Simulation summary

PbBi4Te7 [P-3m1] by r²SCAN+rVV10 => bulk over shear modulus 1.61, longitudinal sound speed 2.73 km/s, transverse sound speed 1.59 km/s, mean sound speed 1.76 km/s, Debye temperature 161 K, minimum lattice thermal conductivity 0.31 W/(m K)
Ba2LaAlSe5 [Cmc21] by r²SCAN+rVV10 => bulk over shear modulus 1.96, longitudinal sound speed 3.60 km/s, transverse sound speed 1.98 km/s, mean sound speed 2.21 km/s, Debye temperature 211 K, minimum lattice thermal conductivity 0.43 W/(m K)